Computed values

formula & symmetry & functional & result \\
\hline
orthorhombic ordered CsI$_{0.75}$Cl$_{0.25}$ & No. 65 & r²SCAN+rVV10 & electrons per atom (filled shells, Cs 5p) 6.0; band centre from the valence band top (filled shells, Cs 5p) -6.91 eV; electrons per atom (filled shells, I 5p) 5.8; band centre from the valence band top (filled shells, I 5p) -0.43 eV; electrons per atom (filled shells, Cl 3p) 5.8; band centre from the valence band top (filled shells, Cl 3p) -1.14 eV \\
monoclinic BiEuIO$_2$ & No. 11 & r2SCAN & sizes of spin moments (with spin-orbit coupling, Eu) 6.61 μB; net spin moment (with spin-orbit coupling) 6.93 μB per formula unit \\